DFT results

DFT-HSE06 run on Hf2Nb2NiPd [P4mm] (remark: doubtful: it includes the strain energy of another functional's geometry) finished: excess enthalpy over a mechanical mixture of P4/nmm HfNbPd and P4/nmm HfNbNi = 7.829 meV atom⁻¹